DFT results

With DFT (PBEsol), we obtain for Pd2CaB2C (I4/mmm) a density of 6.32 g/cm³ and a states at Fermi level of 0.20 per eV per atom.

Calculations on Rb2HfI6 (P21/c) with r2SCAN+rVV10 yield a density of 4.90 g/cm³, an energy above competing phases of -51 meV/atom and a cohesive energy of 3.29 eV/atom.